According to r2SCAN, Hf5Ru6In (space group Immm) (remark: metallic, and in good metals electrons carry most of the heat) has a bulk over shear modulus of 1.97, a longitudinal sound speed of 5.11 km/s, a transverse sound speed of 2.81 km/s, a mean sound speed of 3.13 km/s, a Debye temperature of 365 K and a minimum lattice thermal conductivity of 0.91 W/(m K).

At the r2SCAN level, Y3Mn4Ge4 (space group Immm) shows a states at the Fermi level per eV per atom of its element (Y 4d) of 0.73, a states at the Fermi level per eV per atom of its element (Mn 3d) of 0.64, a states at the Fermi level per eV per atom of its element (Ge 4s) of 0.013 and a states at the Fermi level per eV per atom of its element (Ge 4p) of 0.15.

According to HSE06, Sr3Ag2Fe2O5Se2 (space group I4/mmm) has a calculated least direct gap of 2.19 eV.

At the r2SCAN level, TiRuRhIn (space group F-43m) shows a volume of 15.4 Å³ per atom.

At the r2SCAN+rVV10 level, Fr2AgAmI6 (space group Fm-3m) shows a site moments (Ag) of -0.06 μB, a site moments (Am) of 6.18 μB and a site moments (I) of -0.05 μB.

At the r2SCAN+rVV10 level, BaGaN (space group Pmma) shows an electrons per atom (filled shells, Ba 5p) of 5.9, a band centre from the Fermi level (filled shells, Ba 5p) of -12.66 eV, an electrons per atom (filled shells, Ga 4s) of 1.3, a band centre from the Fermi level (filled shells, Ga 4s) of -5.27 eV, an electrons per atom (filled shells, Ga 4p) of 1.6 and a band centre from the Fermi level (filled shells, Ga 4p) of -1.94 eV.

According to r2SCAN, SrCu2GaF8 (space group P-1) has a nearest neighbours (Ga–F) of 1.89 Å, a nearest neighbours (Cu–F) of 1.92 Å and a nearest neighbours (Sr–F) of 2.38 Å.

At the r2SCAN level, Ba3ScHf2O9 (space group P-3m1) shows an electrons per atom (filled shells, Ba 5p) of 5.9, a band centre from the Fermi level (filled shells, Ba 5p) of -10.45 eV, an electrons per atom (filled shells, Sc 3d) of 1.2, a band centre from the Fermi level (filled shells, Sc 3d) of -2.14 eV, an electrons per atom (filled shells, Hf 5d) of 1.8 and a band centre from the Fermi level (filled shells, Hf 5d) of -2.63 eV.

At the r2SCAN+U level, SrCuZn2F8 (space group Cmmm) shows a mean Bader basin volume (Sr) of 16.5 Å³, a mean Bader basin volume (Cu) of 9.0 Å³, a mean Bader basin volume (Zn) of 9.2 Å³ and a mean Bader basin volume (F) of 14.5 Å³.

According to r2SCAN shifted to the HSE06 gap, SrAgScF6 (space group P-31c) has a refractive index at 589 nm (across c) of 1.50 and a refractive index at 589 nm (along c) of 1.49.

At the r2SCAN+U level, KMnCl3 (space group Pnma) shows a volume of 24.9 Å³ per atom.

At the r2SCAN level, In (space group R-3m) shows a reflectance (450 nm) of 81 %, a reflectance (550 nm) of 85 %, a reflectance (633 nm) of 75 % and a reflectance (650 nm) of 74 %.

At the r2SCAN level, Cd(SO2)2(AsF6)2 (space group Fdd2) shows a shear modulus of 9.9 GPa, a Young's modulus of 24.8 GPa, a Poisson ratio of 0.25, a density of 3.58 g/cm³, a hydrostatic bulk modulus of 15.7 GPa and a universal anisotropy index of 0.64.

At the r2SCAN+rVV10 level, Ni2VS3 (space group P21/m) shows a states at the Fermi level per eV per atom of its element (Ni 3d) of 0.69, a states at the Fermi level per eV per atom of its element (V 3d) of 0.41 and a states at the Fermi level per eV per atom of its element (S 3p) of 0.30.

According to r2SCAN, BaSr2PtO6 (space group P21/c) has a resistivity times mean free path along worst axis of 74.4 ×10⁻¹⁶ Ω m² and a spin polarisation of current of -100 %.

At the r2SCAN + spin-orbit coupling level, C12H8BrClN2O4 (space group P-1) shows a valence spin splitting of 0.00 meV, a valence spin splitting coefficient α of 0.00 eV Å, a conduction spin splitting of 0.00 meV and a conduction spin splitting coefficient α of 0.00 eV Å.